Simulation summary

Within r2SCAN with HSE06 band edges, a substitutional fluorine impurity at the oxygen site (F_O) in monoclinic CaV2O6 (C2/m, monoclinic) (4i site, fractional coordinates 0.09, 0, 0.73, growth regime where this defect forms most readily) (remark: further charges may be stable) is found to have a formation energy with the Fermi level at midgap of 0.12 eV.